Calculated properties

When the reaction O-H* + MoO2Br2 → O-MoO2Br* + HBr at a full inhibitor layer of (dimethylamino)trimethylsilane (bound by SiMe3(NMe2) + H* → SiC3H9* + C2H7N; 2.8 per nm²) on a-SiO2 with a surface OH coverage of 4.1 per nm² (in-plane cell area 1.45 nm², pressure of the gas 10 Pa) is calculated with transition-state theory on ωB97M-V//r2SCAN+rVV10 (remark: not checked against measurements; one patch of a glass that a learned potential made; the slab has a lower form; with estimated vibrations), the base-10 logarithm of the per-site net rate in s⁻¹ at 250 °C, assuming no competing reactions is -8.5, the base-10 logarithm of the per-site net rate in s⁻¹ at 400 °C, assuming no competing reactions is -6.9 and the base-10 logarithm of the per-site net rate in s⁻¹ at 550 °C, assuming no competing reactions is -5.8.